IrCuAl2 [Cmme], (110) surface, 8.7 Å film
functional: r2SCAN+SOC
remark: doubtful: it includes the strain energy of another functional's geometry
surface energy per unit area: 1.78 J/m2

Cr5Te5S3 [Cm]
functional: GGA-PBEsol
V/N: 21.5 Å³/atom